Simulation summary

Within r2SCAN, La$_2$CuZn$_3$ (Pmm2) is found to have a formation enthalpy of -0.32 eV/atom. Within r2SCAN, Nd(SO$_4$)Cl (P2$_1$/c) is found to have a formation enthalpy of -2.39 eV/atom. Hf$_3$Ni$_{12}$Sn (P4/mmm) was studied in r2SCAN, where its formation enthalpy equals -0.40 eV/atom. Within r2SCAN, La4Si2Sb (I-42d) is found to have a formation enthalpy of -0.95 eV/atom. Within r2SCAN, TiCoPdSn (F-43m) is found to have a formation enthalpy of -0.41 eV/atom. Ba$_2$PdBi$_2$ (C2/m) was studied in r2SCAN+rVV10, where its formation enthalpy equals -0.91 eV/atom. Within r2SCAN, Pd$_8$SbTe$_2$ (C2/m) is found to have a formation enthalpy of -0.32 eV/atom. Within r2SCAN, Pt3ZnB (No. 12) is found to have a formation enthalpy of -0.39 eV/atom.